DFT results

Calculations on Yb3PbO (space group Pm-3m) with DFT (r2SCAN) yield an electronic DOS at the Fermi energy of 0.29 per eV per atom. Calculations on rhombohedral Y8SiAs3Te4 (space group R-3m) with r2SCAN+rVV10 yield an electronic DOS at the Fermi energy of 0.34 per eV per atom. Calculations on orthorhombic Sc6ZrIn5 (space group Immm) with DFT (r2SCAN) yield an electronic DOS at the Fermi energy of 0.76 per eV per atom. Calculations on La3U2Tc4 (space group C2/m) with DFT (r2SCAN) yield an electronic DOS at the Fermi energy of 0.94 per eV per atom. With DFT (r2SCAN), we obtain for orthorhombic NbAl2 (space group Cmcm) an electronic DOS at the Fermi energy of 0.30 per eV per atom. With DFT (r2SCAN), we obtain for orthorhombic VRu2Ir (space group Ama2) an electronic DOS at the Fermi energy of 0.93 per eV per atom. Calculations on tetragonal Sr2AgBi (space group P4/mmm) with r2SCAN+rVV10 yield an electronic DOS at the Fermi energy of 0.30 per eV per atom. Calculations on rhombohedral AgNb3VS8 (space group R3m) with r2SCAN+rVV10 yield an electronic DOS at the Fermi energy of 0.36 per eV per atom. Calculations on tetragonal ScMn4As2 (space group P42/mnm) with DFT (r2SCAN) yield an electronic DOS at the Fermi energy of 0.48 per eV per atom. With DFT (r2SCAN), we obtain for orthorhombic Co2Ni3Pt3 (space group Pmmm) an electronic DOS at the Fermi energy of 0.83 per eV per atom. Calculations on orthorhombic La5CoAl2 (space group Pbam) with DFT (r2SCAN) yield an electronic DOS at the Fermi energy of 0.91 per eV per atom. Calculations on tetragonal Ti3VPt12 (space group P4/mmm) with DFT (r2SCAN) yield an electronic DOS at the Fermi energy of 0.37 per eV per atom. Calculations on hexagonal CaPd2Au3 (space group P6/mmm) with DFT (r2SCAN) yield an electronic DOS at the Fermi energy of 0.26 per eV per atom. Calculations on orthorhombic CaYGa2 (space group Amm2) with DFT (r2SCAN) yield an electronic DOS at the Fermi energy of 0.42 per eV per atom. Calculations on tetragonal BaMg2In (space group P4/nmm) with DFT (r2SCAN) yield an electronic DOS at the Fermi energy of 0.56 per eV per atom. Calculations on hexagonal SrFe2Al9 (space group P6/mmm) with DFT (r2SCAN) yield an electronic DOS at the Fermi energy of 0.39 per eV per atom. Calculations on orthorhombic Cu3TiTe2S2 (space group Cmm2) with DFT (r2SCAN) yield an electronic DOS at the Fermi energy of 0.49 per eV per atom. With DFT (r2SCAN), we obtain for Mg2Ru5SnSi2 (space group P4/mbm) an electronic DOS at the Fermi energy of 0.61 per eV per atom. Calculations on Pr2BiO2 (space group I4/mmm) with DFT (r2SCAN) yield an electronic DOS at the Fermi energy of 0.14 per eV per atom. With DFT (r2SCAN), we obtain for tetragonal Ti5NbBi2 (space group P-4m2) an electronic DOS at the Fermi energy of 0.55 per eV per atom. Calculations on rhombohedral HgGaSbTe (space group R3m) with r2SCAN+rVV10 yield an electronic DOS at the Fermi energy of 0.002 per eV per atom. With DFT (r2SCAN), we obtain for orthorhombic La2MnRu2 (space group Immm) an electronic DOS at the Fermi energy of 0.56 per eV per atom. With r2SCAN+U+rVV10, we obtain for AgMn3I8 (space group C2/m) an electronic DOS at the Fermi energy of 0.36 per eV per atom. Calculations on hexagonal SrPd2 (space group P63/mmc) with DFT (r2SCAN) yield an electronic DOS at the Fermi energy of 0.22 per eV per atom. Calculations on Ni21SnB20 (space group Pm-3m) with DFT (r2SCAN) yield an electronic DOS at the Fermi energy of 0.49 per eV per atom. Calculations on hexagonal Hf7Pt3 (space group P63mc) with DFT (r2SCAN) yield an electronic DOS at the Fermi energy of 0.90 per eV per atom. Calculations on tetragonal Sr2Pd4SnSi3 (space group P-4m2) with DFT (r2SCAN) yield an electronic DOS at the Fermi energy of 0.44 per eV per atom. Calculations on VCr3Al2C2 (space group P3m1) with DFT (r2SCAN) yield an electronic DOS at the Fermi energy of 0.53 per eV per atom. With DFT (r2SCAN), we obtain for orthorhombic Fe6Ni5Pd (space group Cmmm) an electronic DOS at the Fermi energy of 0.60 per eV per atom. Calculations on tetragonal Sr2Rh3PtGe4 (space group P-4m2) with DFT (r2SCAN) yield an electronic DOS at the Fermi energy of 0.69 per eV per atom. With r2SCAN+rVV10, we obtain for orthorhombic Sr2Pd3Sb3 (space group Immm) an electronic DOS at the Fermi energy of 0.28 per eV per atom. Calculations on triclinic RbTi2Cl8 (space group P-1) with r2SCAN+U+rVV10 yield an electronic DOS at the Fermi energy of 0.93 per eV per atom.